First-principles data

Within HSE12, a (001)-cut slab of ZnWO4 (~8 Å slab cut parallel to the {101} planes of the tetragonal parent structure) is found to have an ionization potential of 8.53 eV.
A sheet of Zr2TiS6 was studied in HISS, where its ionization potential equals 7.33 eV.
Within HSE06@PBE, the AgBi2S3Cl(010) surface in P2_1/m (4.0-Å-thick slab) is found to have an ionization potential of 6.09 eV.
A sheet of WMo4Se10 in Cm (2 layers) was studied in r2SCAN+SOC (remark: doubtful), where its ionization potential equals 5.28 eV.